Computed values

r2SCAN+rVV10 gives the band of the symmetric C-H stretch of CH3 bonded to Si (3 modes per cell) at the reacting site before the step O-SiMe3* + [AlMe2(OiPr)]2 → O-Al2Me3(OiPr)2* + SiMe4 (earlier: SiMe3(NMe2) binds at O-H and loses NMe2 as HNMe2) on hydroxylated α-cristobalite SiO2(101) (single silanols, 4.9 OH/nm²) (1.6 nm² per periodic cell) (remark: such values missed their lab check in r2SCAN+rVV10) a harmonic freq. (intensity-weighted avg.) of 3008 cm^-1, a Morse-corrected vibrational frequency of 2882 cm^-1 and a harmonic wavenumber ν̃ of the deuterated analogue (D instead of H) of 2162 cm^-1.